DFT results

Calculations on hcp magnesium metal with r2SCAN meta-GGA yield a lattice constant a of 3.174 Å, a lattice constant c of 5.141 Å, a density of 1.800 g/cm³, a mean distance to the nearest neighbour of 3.157 Å, a shortest distance from Mg to its first shell of neighbours of 3.157 Å and a longest distance from Mg to its first shell of neighbours of 3.174 Å. Measurements on it find a = 3.21 Å (hex) and a density of 1.74 g/cm³ (hex).